DFT results

CaNiN$_{2}$ [P4/mmm]
functional: r2SCAN
theoretical bandgap: 0.19 eV

V$_{2}$MoO$_{7}$ [Cm]
functional: r²SCAN+U+rVV10
theoretical bandgap: 0.00 eV

Rb$_{3}$Zr$_{2}$Cl$_{9}$ [P6$_{3}$/mmc]
functional: HSEsol
theoretical bandgap: 1.54 eV

SrPdBi$_{2}$ [I4/mmm], treated as non-magnetic
functional: r2SCAN
theoretical bandgap: 0.00 eV